First-principles data

Within HSE06 on r²SCAN geometries, substitutional Ti on the Ge site at the 30° Shockley partial dislocation in Ge (germanium) (Fd-3m, no. 227) (Burgers vector 1/6⟨112⟩, line along ⟨110⟩, glide plane (111), core structure: glide set, with its core atoms paired along the line, one defect per 16.1 Å of line) (remark: not checked against measurements; an electronic state is unsure) is found to have a stable q (core site, EF − EV = Eg/2) of 0.00 e, an equilibrium charge state q in the bulk for EF = E_VBM + Eg/2 of -1 e and a bulk defect level (0/-1) above Ev of 0.38 eV.
interstitial Zn in amorphous SiOCN containing 11% H (EF = (E_VBM + E_CBM)/2) was studied in DD-PBE0 on r²SCAN geometries (remark: not checked against measurements; the glass is a bond-switching model; no lower charge was tried), where its energetically favoured charge state equals 0.00 e.
Within HSE06 on r²SCAN geometries, oxygen on the antimony sublattice at the Al-core 30° Shockley partial dislocation in AlSb (aluminum antimonide) (F-43m, no. 216) (Burgers vector 1/6⟨112⟩, line along ⟨110⟩, glide plane (111), core structure: glide set, with its core atoms paired along the line, one defect per 17.5 Å of line) (remark: not checked against measurements) is found to have a stable q (core site, EF − EV = Eg/2) of 1 e, an equilibrium charge state q in the bulk for EF = E_VBM + Eg/2 of -1 e and a bulk defect level (+1/-1) above Ev of 0.74 eV.
an extra Fe atom in amorphous InGaZnO4 (Fermi level at mid-gap) was studied in PBEsol on r²SCAN geometries (remark: not checked against measurements; a learned potential made the glass), where its energetically favoured charge state equals 3 e.
Within PBEsol on r²SCAN geometries, an extra Ni atom in amorphous Zr2Al2O7 (Fermi level at mid-gap) (remark: not checked against measurements; a learned potential made the glass) is found to have an energetically favoured charge state of 1 e.
Within HSE06 on r²SCAN geometries, Si substituting for C at the C core of an intrinsic (vacancy-type) Frank partial in SiC (silicon carbide) (P63mc, no. 186) (4H polytype, b = 1/4[0001], line direction ⟨11-20⟩, fault plane (0001), lowest-energy core found, one defect every 12.3 Å along the line) (remark: not checked against measurements) is found to have a stable q (core site, EF − EV = Eg/2) of 0.00 e, an equilibrium charge state q in the bulk for EF = E_VBM + Eg/2 of 0.00 e, a +1/0 charge-state transition energy at the dislocation core, referenced to the bulk valence band edge of 1.13 eV and a bulk defect level (+1/0) above Ev of 0.28 eV.
Rh_i in amorphous MgSiO3 (EF = (E_VBM + E_CBM)/2) was studied in r2SCAN (remark: not checked against measurements; a learned potential made the glass), where its energetically favoured charge state equals 1 e.
an extra Ga atom in amorphous TiO2 (Fermi level at mid-gap) was studied in HSE06 on r²SCAN geometries (remark: not checked against measurements; a learned potential made the glass), where its energetically favoured charge state equals 3 e.
Within HSE06 on r²SCAN geometries, As vacancy at the Ga-type core of the pure-edge Lomer dislocation in GaAs (gallium arsenide) (F-43m, no. 216) (Burgers vector 1/2⟨110⟩, line along ⟨110⟩, glide plane (001), core structure: 5/7 ring, one defect per 16.0 Å of line) (remark: not checked against measurements; the crystal between the cell's cores is strongly sheared) is found to have a ground-state charge of the core-segregated defect, Fermi level 47% of the gap above the valence band edge of 1 e, a ground-state charge of the defect in bulk material away from the dislocation, Fermi level 47% of the gap above the valence band edge of 1 e, a bulk defect level (+3/+1) above Ev of 0.08 eV, a bulk defect level (+1/-1) above Ev of 0.80 eV and a bulk defect level (-1/-3) above Ev of 1.13 eV.
Within PBEsol on r²SCAN geometries, Mn_i in amorphous InGaZnO4 (EF = (E_VBM + E_CBM)/2) (remark: not checked against measurements; a learned potential made the glass) is found to have an energetically favoured charge state of 4 e.
Ga_i in amorphous Ta2O5 (EF = (E_VBM + E_CBM)/2) was studied in r2SCAN (remark: not checked against measurements; a learned potential made the glass), where its energetically favoured charge state equals 3 e.
W_i in amorphous SiO2 (EF = (E_VBM + E_CBM)/2) was studied in r²SCAN+rVV10 on r²SCAN geometries (remark: not checked against measurements; a learned potential made the glass; no lower charge was tried), where its energetically favoured charge state equals 1 e.
an extra Rh atom in organosilicate glass (SiCOH) with CH2 as a quarter of its bridges (Fermi level at mid-gap) was studied in DD-PBE0 on r²SCAN geometries (remark: not checked against measurements; the glass is a bond-switching model), where its energetically favoured charge state equals 0.00 e.
Within r2SCAN, Co_i in amorphous ZnSnO3 (EF = (E_VBM + E_CBM)/2) (remark: not checked against measurements; a learned potential made the glass; charge or spin leaves the guest in some cells) is found to have an energetically favoured charge state of 2 e.